| Crystal | Space group | Case | Method | Remark | Formation energy per atom [eV/atom] | expt. |
|---|---|---|---|---|---|---|
| FePdSb6 | C2/m | - | DFT (PBE) | - | -0.19 | - |
| rock-salt tantalum nitride | - | - | DFT (PBEsol) | - | -1.09 | TaN (phase not stated): formation enthalpy -58.2 kcal/mol (298 K) |
| Ti2CuAl | P3m1 | - | SevenNet-0 (machine-learned potential) | - | -0.15 | - |
| BaAl2ZrO6 | P4/mmm | - | vdW-DF-C09 | - | -3.24 | - |
| CdPbP2 | R3m | - | PET-MAD-S 1.6 (machine-learned potential) | - | 0.05 | - |
| Ba2ZrTiO6 | P4/mmm | - | DFT (PBEsol) | - | -3.33 | - |
| AuPb4 | Ccce | started as Ccce | AM05 | doubtful: it includes the strain energy of another functional's geometry | -0.02 | - |
| Ga2Al3P2As3 | Imm2 | - | PET-MAD-S 1.6 (machine-learned potential) | - | -0.58 | - |
| CsNaCl2 | R-3m | - | PET-OMAD-S (machine-learned potential) | - | -1.87 | - |
| BiSbSeTe2 | P2_1/m | - | r2SCAN+D4 | doubtful: it includes the strain energy of another functional's geometry | -0.23 | - |
| MnPtAgPb | F-43m | - | MACE-MPA-0 (machine-learned potential) | - | 0.07 | - |
| VMn2Hf | Fm-3m | - | DFT (PBEsol) | - | -0.15 | - |